{"compound": "FeSi-type PtAl", "system": "point defect Co_Al, 1-in-16 replacement", "method": "HSE03", "near-Fermi-level density of states (DOS, window half-width ≈ 0.4 eV) [states/eV per atom]": 0.243, "spin polarization near E_F [%]": 10.16, "net μ_spin per cell [μ_B]": 2.36, "largest on-site spin moment [μ_B]": 2.500}
{"compound": "In3Ga5P5As3", "space_group": "Pmm2, no. 25", "system": "point defect V_P⁰ (site 1 of 5), 32-atom supercell", "method": "r2SCAN+D3(BJ)", "remark": "doubtful", "net μ_spin per cell [μ_B]": 0.481, "largest on-site spin moment [μ_B]": 0.051}
{"compound": "WPt6In", "space_group": "P4/mmm, no. 123", "system": "point defect W_In⁰, 32-atom supercell", "method": "DFT-r2SCAN", "near-Fermi-level density of states (DOS, window half-width ≈ 0.4 eV) [states/eV per atom]": 0.786}
{"compound": "MnFe5Pt2Ni8", "space_group": "P1, no. 1", "method": "MACE-MPA-0 (machine-learned potential)", "G_VRH [GPa]": 85.31, "Hill-averaged Young's modulus [GPa]": 221.8, "maximum zone-centre phonon frequency ω_max of the modelled cell [cm^-1]": 252.2, "Fe3PtNi4–Mn3PtNi4 mixing energy (C2/m endmembers as reference) [meV per atom]": -1.951, "isotropic Poisson ratio (VRH)": 0.300, "longitudinal sound speed in the polycrystalline material [km s⁻¹]": 5.392}
{"compound": "ZnSiSb2", "space_group": "I-42d, no. 122", "system": "(110) surface plane, thickness t = 6.4 Å", "method": "DFT-HSE06", "calculated minimum direct energy gap [eV]": 0.413}
{"compound": "ZrTi4VN6", "space_group": "P1, no. 1", "system": "point defect v_N⁰ (next to 5 Ti and 1 V), 36-atom supercell", "method": "DFT-HSE06", "near-Fermi-level density of states (DOS, window half-width ≈ 0.4 eV) [states/eV per atom]": 0.312}
{"compound": "Ba2Ir3O9", "space_group": "I23, no. 197", "system": "point defect N_O (site 1 of 2), 1-in-18 replacement", "method": "DFT-HSE06", "substitution energy [eV]": 3.0}
{"compound": "YAu2", "space_group": "I4/mmm, no. 139", "system": "(001) surface plane, thickness t = 4.5 Å", "method": "DFT-PBEsol", "E_vac − E_F [eV]": 4.6}
{"compound": "Ti6Ga2C", "space_group": "P-62m, no. 189", "system": "point defect H_i⁰, 27-atom supercell", "method": "SOGGA11", "near-Fermi-level density of states (DOS, window half-width ≈ 0.4 eV) [states/eV per atom]": 0.802}
{"compound": "MgSbSe3", "space_group": "R-3, no. 148", "method": "r2SCAN+D3(BJ)", "volume per atom [Å³/atom]": 26}
{"compound": "vacancy-ordered double perovskite Cs2TeBr6", "space_group": "Fm-3m", "system": "Se substituting for Br, 1 in 24", "method": "PET-OMat-S (machine-learned potential)", "substitution energy [eV]": 1.9}
{"compound": "MnFe2Ni", "space_group": "R-3m, no. 166", "method": "DFT-r2SCAN", "near-Fermi-level density of states (DOS, window half-width ≈ 0.2 eV) [states/eV per atom]": 0.771, "mean Fermi velocity ⟨v_F⟩ [10⁵ m/s]": 3.276, "spin polarization near E_F [%]": -57.60, "largest on-site spin moment [μ_B]": 3.457}
{"compound": "Ca2Pd2Cu", "space_group": "Fdd2", "method": "DFT-PBEsol", "θ_D^el [K]": 257.2}
{"compound": "CaYIr", "space_group": "F-43m, no. 216", "system": "(110) surface plane, thickness t = 16.6 Å", "method": "DFT-HSE06", "remark": "doubtful: it includes the strain energy of another functional's geometry", "surface energy per unit area [J m⁻²]": 0.9}
{"compound": "Zn6Cd2SeTe7", "space_group": "Pmm2, no. 25", "method": "DFT-r2SCAN", "harmonic average of the effective mass of holes over crystal directions [mₑ]": 0.238, "median optical transition energy [eV]": 4.819, "Zn8SeTe7–Cd8SeTe7 mixing energy (Pmm2 endmembers as reference) [meV per atom]": 26.40}
{"compound": "CsF2", "space_group": "I4/mmm", "method": "PET-MAD-S 1.6 (machine-learned potential)", "volume per atom [Å³/atom]": 22}
{"compound": "Mg2Ni3As", "space_group": "P6_3/mmc, no. 194", "system": "point defect Ag_Mg, 1-in-12 replacement", "method": "HISS", "near-Fermi-level density of states (DOS, window half-width ≈ 0.4 eV) [states/eV per atom]": 0.357}
{"compound": "NiCu3", "space_group": "Pmmn", "system": "(001) surface, 17.2 Å film", "method": "BEEF-vdW", "remark": "doubtful: it includes the strain energy of another functional's geometry", "surface energy per unit area [J m⁻²]": 1.4}
{"compound": "HfTiSe2Te2", "space_group": "P3m1, no. 156", "system": "point defect As_Te (site 1 of 4), 1-in-12 replacement", "method": "rVV10", "substitution energy [eV]": 0.6}
{"compound": "Sc3Cu2", "space_group": "P4/mmm, no. 123", "system": "(101) surface plane, thickness t = 12.6 Å", "method": "BEEF-vdW", "E_vac − E_F [eV]": 3.8}
{"compound": "SrAg2Te2", "space_group": "P-3m1, no. 164", "system": "(11-20) surface plane, thickness t = 9.3 Å", "method": "HISS", "remark": "doubtful: it includes the strain energy of another functional's geometry", "surface energy per unit area [J m⁻²]": 0.4}
{"compound": "Ta2Mo3", "space_group": "P4/mmm, no. 123", "system": "(110) surface plane, thickness t = 4.5 Å", "method": "DFT-HSE06", "E_vac − E_F [eV]": 4.6}
{"compound": "nickel germanide", "space_group": "P4/nmm, no. 129", "method": "HSEsol+SOC", "calculated band gap [eV]": 0.0}
{"compound": "Rb3NaAu2Bi2", "space_group": "Pm, no. 6", "method": "DFT-r2SCAN", "volume per atom [Å³/atom]": 37}
{"compound": "K3PdH5", "space_group": "P4/mbm", "system": "neutral H vacancy (1-fold site), 36-atom cell", "method": "DFT-HSE06", "calculated widest gap in the density of states around E_F [eV]": 1.543, "calculated E_gap (HOMO-LUMO) [eV]": 1.543, "net μ_spin per cell [μ_B]": 1, "largest on-site spin moment [μ_B]": 0.206}
{"compound": "Mo4SSe5Te2", "space_group": "P1, no. 1", "system": "point defect V_Se⁰ (site 3 of 5), 24-atom supercell, referenced to the pure elements", "method": "DFT-r2SCAN", "remark": "doubtful: it includes the strain energy of another functional's geometry", "defect formation enthalpy ΔH_f [eV]": 3.2}
{"compound": "BaCrNiAs2", "space_group": "I-4m2, no. 119", "method": "DFT-PBEsol", "near-Fermi-level density of states (DOS, window half-width ≈ 0.4 eV) [states/eV per atom]": 0.586, "spin polarization near E_F [%]": 29.86, "largest on-site spin moment [μ_B]": 2.064}
{"compound": "Ga7P2As5", "space_group": "I-4m2", "system": "neutral As vacancy (site 2 of 3), 28-atom cell", "method": "DFT (LDA)", "remark": "doubtful", "net μ_spin per cell [μ_B]": 0.128, "largest on-site spin moment [μ_B]": 0.011}
{"compound": "Hg2Zn2STe3", "space_group": "Cm, no. 8", "method": "DFT-PBEsol", "calculated E_gap (HOMO-LUMO) [eV]": 0.000}
{"compound": "Pd4Au3Sn", "space_group": "I4/mmm, no. 139", "system": "(100) surface plane, thickness t = 8.4 Å", "method": "DFT-r2SCAN", "surface energy per unit area [J m⁻²]": 1.2}
{"compound": "Zr7TiN8", "space_group": "P4/mmm, no. 123", "system": "point defect V_Zr⁰ (site 2 of 3), 32-atom supercell", "method": "r2SCAN+SOC", "near-Fermi-level density of states (DOS, window half-width ≈ 0.4 eV) [states/eV per atom]": 0.339}
{"compound": "Pd6AgAl2", "space_group": "Fmmm, no. 69", "method": "LDA (VWN)", "near-Fermi-level density of states (DOS, window half-width ≈ 0.4 eV) [states/eV per atom]": 0.376}